DFT results

tetragonal Ti₃WCu₄ in No. 107 by PET-MAD-S 1.6 (machine-learned potential) => shear modulus (VRH average) 54.63 GPa, E_VRH 146.3 GPa, highest phonon frequency at q = 0 for the cell used in the calculation 295.7 1/cm, enthalpy of mixing ΔH_mix from the P4/nmm end members TiCu and WCu -0.030 meV/atom